[r2SCAN meta-GGA] CaMg4Pd in Pmma, no. 51: ħω_p = 5.10 eV, Fermi-surface rms average of vF = 7.02 ×10⁵ m/s, resistivity–mean free path product (ρλ) = 14.0 ×10⁻¹⁶ Ω m², minimum plasma frequency = 4.58 eV, ωp,max = 5.47 eV, resistivity–mean free path product along the best axis = 12.6 ×10⁻¹⁶ Ω m²